{"compound": "CaYCdTl", "space_group": "F-43m, no. 216", "method": "phonons alone in PBEsol, at 300 K, with spin-orbit coupling", "phonon-limited resistivity at 300 K, with spin-orbit coupling [μΩ cm]": 22.68, "mean free path of electrons at 300 K, with spin-orbit coupling [nm]": 12.7}
{"compound": "PdTl", "space_group": "P6/mmm, no. 191", "method": "phonons alone in PBEsol, at 300 K, with spin-orbit coupling", "phonon-limited resistivity at 300 K, with spin-orbit coupling [μΩ cm]": 16.94, "mean free path of electrons at 300 K, with spin-orbit coupling [nm]": 9.8}
{"compound": "LiPt2Zn", "space_group": "Fm-3m, no. 225", "method": "phonons alone in PBEsol, at 300 K, with spin-orbit coupling", "phonon-limited resistivity at 300 K, with spin-orbit coupling [μΩ cm]": 4.72, "mean free path of electrons at 300 K, with spin-orbit coupling [nm]": 27.8}
{"compound": "LiMgIrAl", "space_group": "F-43m, no. 216", "method": "phonons alone in PBEsol, at 300 K, with spin-orbit coupling", "phonon-limited resistivity at 300 K, with spin-orbit coupling [μΩ cm]": 6.79, "mean free path of electrons at 300 K, with spin-orbit coupling [nm]": 15.5}
{"compound": "Sc2PbTe", "space_group": "P-6m2, no. 187", "method": "phonons alone in PBEsol, at 300 K, with spin-orbit coupling", "phonon-limited resistivity at 300 K, with spin-orbit coupling [μΩ cm]": 76.71, "mean free path of electrons at 300 K, with spin-orbit coupling [nm]": 4.7}
{"compound": "NaHgBi", "space_group": "F-43m, no. 216", "method": "phonons alone in PBEsol, at 300 K, with spin-orbit coupling", "phonon-limited resistivity at 300 K, with spin-orbit coupling [μΩ cm]": 32.06, "mean free path of electrons at 300 K, with spin-orbit coupling [nm]": 22.5}
{"compound": "MgZrIr2", "space_group": "Fm-3m, no. 225", "method": "phonons alone in PBEsol, at 300 K, with spin-orbit coupling", "phonon-limited resistivity at 300 K, with spin-orbit coupling [μΩ cm]": 11.58, "mean free path of electrons at 300 K, with spin-orbit coupling [nm]": 82.0}
{"compound": "Hf3HgB4", "space_group": "P-6m2, no. 187", "method": "phonons alone in PBEsol, at 300 K, with spin-orbit coupling", "phonon-limited resistivity at 300 K, with spin-orbit coupling [μΩ cm]": 11.99, "mean free path of electrons at 300 K, with spin-orbit coupling [nm]": 16.8}
{"compound": "Li2PtAl", "space_group": "F-43m, no. 216", "method": "phonons alone in PBEsol, at 300 K, with spin-orbit coupling", "phonon-limited resistivity at 300 K, with spin-orbit coupling [μΩ cm]": 7.57, "mean free path of electrons at 300 K, with spin-orbit coupling [nm]": 12.6}